B3LYP gives ordered Ba0.5Sr0.5TiO3 [Imm2] (remark: doubtful: it includes the strain energy of another functional's geometry) an energy of mixing from BaTiO3 and SrTiO3 in the Amm2 structure of 9.115 meV/atom.